[r²SCAN] tin on the indium site with added hydrogen near the interface of a-HfO2 on a-In2O3, within non-crystalline In2O3, 3.0 Å from interface no. 1 (remark: one site in one model; shallow levels aren't counted; includes a wider rearrangement of the stack): preferred charge state for a Fermi level at the valence band top of amorphous In2O3 = 4 e, charge state of lowest formation energy at the conduction band minimum of amorphous In2O3 = 2 e
[optB88-vdW//rev-vdW-DF2] the reaction CH3C(C)CH2* → CH3C(C)CH* + H* on Al/Co-terminated CoAl(110) (remark: the same calculation in rev-vdW-DF2 missed its lab check): forward barrier Ea,fwd, referenced to the adsorbed reactant = 0.83 eV
[r²SCAN] Bi7Cu4S12 (C2/m, #12), r2SCAN-relaxed structure, b < c < a: Fermi velocity averaged over the Fermi surface = 5.04 ×10⁵ m/s
[r²SCAN+rVV10] RuO4 adsorbed on Si(111)-(1×1)-H with monolayer H termination of the top Si atoms, molecularly adsorbed at 0.87 per nm² (remark: at best metastable, as a reacted form is lower in r2SCAN+rVV10; a bond of the surface opens; some Bader basins are ill defined): total Bader charge summed over the adsorbate atoms, net of nuclear charge = -1.71 e
[GGA-PBEsol] layered hexagonal Al0.75Sc0.25N alloyed with B (2.08% of the cation sublattice), flat layers imposed, zero stress, one Al35Sc12BN48 special quasirandom structure (SQS) (remark: not checked against measurements): energy relative to the wurtzite phase = 83.9 meV per formula unit
[optB88-vdW//r²SCAN+rVV10] O-Ru(CO)3(tmm·H)* on amorphous TiO2 (4.1 OH nm⁻²) formed by chemisorption of Ru(tmm)(CO)3 at a surface O-H site, reaction Ru(CO)3(tmm·H)* + H2 → Ru(CO)2(tmm·H)(H2)* + CO, surface cell area 1.46 nm² (remark: not checked against measurements; one patch of a glass that a learned potential made): reaction energy to the adsorbed products, relative to the separated reactants = 0.89 eV, overall energy change of reaction from isolated reactants to isolated products = 1.11 eV, by-product desorption energy = 0.22 eV
[harmonic transition-state theory on optB88-vdW//rev-vdW-DF2] the reaction NHN* → NH* + N* on Mo(321) (remark: the same calculation in rev-vdW-DF2 missed its lab check on barriers): lg(k_fwd/s⁻¹) at 200 °C = 12.1, lg(k_fwd/s⁻¹) at 300 °C = 12.3, lg(k_fwd/s⁻¹) at 400 °C = 12.4, log10 of the reverse rate coefficient in s⁻¹ per surface site at 300 °C, for unit coverages of the reacting species = -7.2
[optB88-vdW//rev-vdW-DF2] Ta(CH3)NCl2* + CH3* formation from Ta(CH3)2NCl2* on the (10-11) plane of ε-TaN with a terminating N layer (remark: this method puts whole depositions too far uphill): reaction energy for separately adsorbed reactants and products = -1.04 eV
[r²SCAN+rVV10] hydroxyl-covered (0001) face of alpha-Al2O3 bearing 15.3 bridged OH groups per square nanometre, Mo atom (in F3Mo; bonded to 3 F, and to 3 O of the surface) of the adsorbed product of the step O-H* + (O)2MoF4* → (O)3MoF3* + HF (earlier: MoF6 binds at O-H and loses F as HF, then the grafted group loses F as HF to another O-H), θ = 0.73 nm⁻² (remark: the product may have lower forms): distance from Mo to its nearest bonded F neighbour = 1.87 Å, longest Mo-F bond distance = 1.95 Å, minimum adsorbate–substrate bond length d(Mo–O) = 1.82 Å, longest Mo–O(surf) bond length = 1.86 Å, height above the topmost non-hydrogen atom of the adsorbate-free surface = 1.0 Å
[PBEsol on rescaled r²SCAN geometries] MoSi2 (I4/mmm, #139), suspended (110)-oriented film, 1.81 nm in thickness,, slab of 8 atomic layers, ordered H adlayer (5.6 atoms/nm²) on the top surface, 300 K, transport along [1-1-1] (remark: not checked against measurements): ballistic conductance per unit width at E − EF = -0.2 eV = 8.17 G₀/nm, ballistic conductance per unit width at E − EF = -0.1 eV = 6.50 G₀/nm, ballistic conductance per unit width at E − EF = +0.1 eV = 6.19 G₀/nm, ballistic conductance per unit width at E − EF = +0.2 eV = 6.33 G₀/nm
[DD-PBE0 on r²SCAN+rVV10 geometries] anatase TiO2 with 4 interstitial H and 1 Ti vacancy in 16 formula units, stress-free P-4 cell, most stable atomic arrangement found (remark: not checked against measurements): computed band gap = 3.52 eV
[HSE06-D3(BJ)//r²SCAN+rVV10] H-covered GaN(000-1), reaction Ga(CH3)3(g) + H* → Ga(CH3)2* + CH4(g) (exchange with a surface group; the molecule's C atom bonds to the surface group's H atom, and the rest of the molecule stays on the surface) at a surface N atom, H on three top atoms in four, 1.05 nm² cell (remark: not checked against measurements): activation barrier from the adsorbed state = 1.54 eV, apparent barrier referenced to separated reactants = -0.40 eV, reverse barrier from the adsorbed products = 0.89 eV